First-principles data

| Crystal | Case | Theory | Remark | Common logarithm of the H2 jump rate over the lowest barrier, per second, 100 °C, charge state 0 | Common logarithm of the H2 jump rate over the lowest barrier, per second, 250 °C, charge state 0 | Common logarithm of the H2 jump rate over the lowest barrier, per second, 400 °C, charge state 0 |
|---|---|---|---|---|---|---|
| molecule of H2 occupying an interstice of a low-density amorphous InGaZnO4 network (mass density 5.53 g/cm³) | mean across sites adjacent to voids | DD-PBE0 + transition-state theory with r²SCAN prefactors | a learned potential made the glass; not checked against measurements | 3.5 | 5.9 | 7.2 |